First-principles data

With r2SCAN, we obtain for a Si vacancy with 4 N in place of 4 C beside it near the interface of nitrided SiO2 on the polar faces of 4H-SiC (3.2 Å into the 4H-SiC from interface 1, the Si face, (0001), of 4H-SiC against nitrided SiO2) (remark: one site in one model; the defect moves or rebonds away from this site; its rebonding leaves an atom further out short of a bond; not checked against measurements) a passivation reaction energy (negative if exothermic) exchanging atoms with N2 molecules and graphite (Fermi level at mid-gap of 4H-SiC) of -12.52 eV.